intermetallic Pt₂ZnGa₃ (Pmc2₁) was studied in DFT-r2SCAN, where its interband contribution to ε2 at 3 eV equals 17 and its interband contribution to ε2 at 5 eV equals 8.6. Fe5Ir (P4/mmm) was studied in DFT-r2SCAN, where its interband contribution to ε2 at 0.5 eV equals 53, its interband contribution to ε2 at 0.75 eV equals 45, its interband contribution to ε2 at 1 eV equals 35, its interband contribution to ε2 at 1.25 eV equals 24, its interband contribution to ε2 at 1.5 eV equals 21 and its interband contribution to ε2 at 2 eV equals 20. B2 thorium monoselenide was studied in DFT-r2SCAN, where its interband contribution to ε2 at 3 eV equals 6.5 and its interband contribution to ε2 at 5 eV equals 18. Within DFT-r2SCAN, intermetallic Sc₃Ni₂Zn₉ (Immm) is found to have an interband contribution to ε2 at 0.5 eV of 96, an interband contribution to ε2 at 0.75 eV of 56, an interband contribution to ε2 at 1 eV of 39, an interband contribution to ε2 at 1.25 eV of 29, an interband contribution to ε2 at 1.5 eV of 22 and an interband contribution to ε2 at 2 eV of 14. magnesium chromium sulfide (Mg₆CrS₈) (Fm3̄m) was studied in DFT-r2SCAN, where its interband contribution to ε2 at 3 eV equals 0.88 and its interband contribution to ε2 at 5 eV equals 3.7. Within DFT-r2SCAN, intermetallic Li₅Hg₃ (Cmmm) is found to have an interband contribution to ε2 at 0.5 eV of 88, an interband contribution to ε2 at 0.75 eV of 57, an interband contribution to ε2 at 1 eV of 36, an interband contribution to ε2 at 1.25 eV of 26, an interband contribution to ε2 at 1.5 eV of 17 and an interband contribution to ε2 at 2 eV of 9.5. Within DFT-r2SCAN, intermetallic Sc₂RuIn₃ (P6₃/mmc) is found to have an interband contribution to ε2 at 3 eV of 10 and an interband contribution to ε2 at 5 eV of 10. Within DFT-r2SCAN, intermetallic InGa₃Sn₃ (P6₃/m) is found to have an interband contribution to ε2 at 3 eV of 5.4 and an interband contribution to ε2 at 5 eV of 1.5. intermetallic AcAl₂ (P6/mmm) was studied in DFT-r2SCAN, where its interband contribution to ε2 at 0.5 eV equals 7.1, its interband contribution to ε2 at 0.75 eV equals 12, its interband contribution to ε2 at 1 eV equals 14, its interband contribution to ε2 at 1.25 eV equals 19, its interband contribution to ε2 at 1.5 eV equals 24 and its interband contribution to ε2 at 2 eV equals 15. Sc2Rh3In2 (R-3m) was studied in DFT-r2SCAN, where its interband contribution to ε2 at 3 eV equals 9.4 and its interband contribution to ε2 at 5 eV equals 9.9. Within DFT-r2SCAN, intermetallic SrPt₃Sn₂ (P6/mmm) is found to have an interband contribution to ε2 at 3 eV of 6.8 and an interband contribution to ε2 at 5 eV of 6.9. cubic Laves phase YCo₂ (Fd3̄m) was studied in DFT-r2SCAN, where its interband contribution to ε2 at 0.5 eV equals 33, its interband contribution to ε2 at 0.75 eV equals 36, its interband contribution to ε2 at 1 eV equals 51, its interband contribution to ε2 at 1.25 eV equals 40, its interband contribution to ε2 at 1.5 eV equals 33 and its interband contribution to ε2 at 2 eV equals 24.